Computed values

1. monoclinic Mg2Hg4SeS5 in Cm, No. 8: DFT (r2SCAN) formation energy -0.68 eV per atom
2. rhombohedral ordered Hf0.75Zr0.25Cl2 in R3m, No. 160: r2SCAN+rVV10 (remark: doubtful: it includes the strain energy of another functional's geometry) mixing enthalpy with respect to R3m ZrCl2 and R3m HfCl2 0.127 meV atom⁻¹
3. half-Heusler lithium zinc arsenide in F-43m, No. 216, pressurized to 4.5 GPa: PET-OMat-S (machine-learned potential) atomic volume 16.5 Å³ per atom
4. monoclinic ordered Hf0.5Zr0.5SSe in Cm, No. 8, uniaxially strained by +1% along [010]: PET-MAD-S 1.6+D3(BJ) (machine-learned potential) atomic volume 24.0 Å³ per atom